compound, space group, system, method, remark, result
triclinic Pt1 Se4 Te1, P-1, "atomically thin sheet, layer count 1", rVV10, doubtful, harmonic mean of the directional hole effective masses 1.025 m0
monoclinic As4 S3 Te3, Cm, -, r2SCAN+D4, doubtful: it includes the strain energy of another functional's geometry, formation energy from the elements -0.06 eV atom⁻¹
tetragonal Au1 Ca2 Sr1, P4mm, "(110)-oriented surface, film thickness 5.3 Å", r2SCAN meta-GGA, -, mean NN distance 3.185 Å; separation of the film's two opposite outermost atomic planes 2.903 Å; shortest interatomic distance 2.909 Å
trigonal S1 Se3 Te2 Zr3, P3m1, "substitutional Nb on the Zr site (NbZr) (site 3 of 3), 1/12 substitution", optB88-vdW, -, "near-Fermi-level density of states (DOS, window half-width ≈ 0.4 eV) 0.333 states/eV per atom"
Hf6CN5, C2/m, "(100) surface, 20.3 Å film", r2SCAN meta-GGA, -, E_vac − EF 2.03 eV
orthorhombic As1 Nb1 Ni1, Pnma, "(100)-oriented surface, film thickness 9.4 Å", DFT (PBEsol), -, specific surface energy 2.47 J m-2
tetragonal C6 Hf5 Ti1, P4/mmm, "substitutional Zr on the Hf site (ZrHf) (site 3 of 3), 1/20 substitution", r2SCAN meta-GGA, -, "near-Fermi-level density of states (DOS, window half-width ≈ 0.4 eV) 0.130 states/eV per atom"
orthorhombic Cu6 In1 Si1, Pmm2, "neutral Cu-site vacancy (VCu) (site 1 of 4), 32-atom supercell", HSE06 hybrid DFT, -, "near-Fermi-level density of states (DOS, window half-width ≈ 0.4 eV) 0.245 states/eV per atom"